Computed values

Al5Si in P-62m, (10-10) slab, slab thickness = 8.4 Å | HSE12s | density of states within about 0.2 eV of the Fermi energy 0.384 states/eV per atom
BaSr2RhO5 in Immm | HSE06 | density of states within about 0.2 eV of the Fermi energy 0.074 states/eV per atom | spin polarization P close to the Fermi level -100 % | largest local magnetic moment (spin contribution) 0.583 μ_B
MoNi3 in P63/mmc, (10-10) surface, 8.7 Å film | r2SCAN | density of states within about 0.2 eV of the Fermi energy 0.790 states/eV per atom
TaPt3Ni in C2/c | PBEsol | density of states within about 0.2 eV of the Fermi energy 0.882 states/eV per atom | arithmetic mean of the Voigt and Reuss shear moduli 104.8 GPa | E_Hill 279.2 GPa | polycrystalline Poisson's ratio ν (Hill average) 0.332 | polycrystalline P-wave velocity 4.696 km/s | aggregate shear-wave velocity V_S 2.356 km/s
Ti2Nb3N5 in C2/m, (0 0 1) slab, slab thickness = 14.5 Å | PBEsol | density of states within about 0.2 eV of the Fermi energy 0.378 states/eV per atom
NbSeTe in R3m, freestanding sheet, 2L | MS-B86bl | density of states within about 0.2 eV of the Fermi energy 0.968 states/eV per atom
Ca6AuSb2, slab model of the (10-10) surface, slab thickness of about 14 Å, indexed in the ordered cell, Ca atoms nearest the surface replaced with Ba | r2SCAN-L | density of states within about 0.2 eV of the Fermi energy 0.547 states/eV per atom
ZrMoGe in Pnma, (0 1 0) slab, slab thickness = 3.5 Å | PBEsol | density of states within about 0.2 eV of the Fermi energy 0.715 states/eV per atom
HfNb2Mo8 in C2/m, (1 0 0) slab, slab thickness = 7.8 Å | rev-vdW-DF2 | density of states within about 0.2 eV of the Fermi energy 1.025 states/eV per atom
YZr5Zn6 in Immm, (0 0 1) slab, slab thickness = 14.1 Å | HISS | density of states within about 0.2 eV of the Fermi energy 0.481 states/eV per atom
Ba3In2Bi4, (010) film, about 7 Å thick (on the ordered crystal's own axes), with Tl for the outermost In | WC | density of states within about 0.2 eV of the Fermi energy 0.332 states/eV per atom
Y2RhSi2 in C2/m, (0 1 0) slab, slab thickness = 4.2 Å | r2SCAN | density of states within about 0.2 eV of the Fermi energy 0.742 states/eV per atom
Cu3In in P63/mmc, (0001) slab, slab thickness = 8.6 Å | PBEsol | density of states within about 0.2 eV of the Fermi energy 0.377 states/eV per atom
Zr2N in I41/amd | BEEF-vdW | density of states within about 0.2 eV of the Fermi energy 0.428 states/eV per atom
CaPt2Ga2 in P4/nmm, (100) surface, 8.2 Å film | HSE06 | density of states within about 0.2 eV of the Fermi energy 0.376 states/eV per atom
LaGa2Ge2 in P-3m1, (11-20) surface, 6.6 Å film | HSE06 | density of states within about 0.2 eV of the Fermi energy 0.245 states/eV per atom